formula  theory  remark  0 K thermochemical limit for the reaction [eV]
gas-phase ion-pair formation e⁻ + Ni(EtCp)H → Ni(EtCp)⁺ + H⁻ + e⁻  r2SCAN-D4//ωB97X-D3(BJ)  not checked against measurements; a ground state's spin is unsure  8.86
dissociative attachment of a free electron to CoOI₂ (gas phase, products CoI₂⁻ and O)  ωB97M-V//ωB97X-D3(BJ)  not checked against measurements; unsure, as CCSD(T) disagrees; a ground state's spin is unsure  -1.30
gas-phase dissociative ionization e⁻ + Sn(tBu) → Sn + tBu⁺ + 2 e⁻  B2GP-PLYP-D3(BJ)//ωB97X-D3(BJ)  not checked against measurements; an atom's spin-orbit lowering may be too small  8.53
gas-phase dissociative ionization e⁻ + RuCpEt(CO)2 → RuCpEt(CO) + CO⁺ + 2 e⁻  PBE0-D3(BJ)//ωB97X-D3(BJ)  not checked against measurements  15.62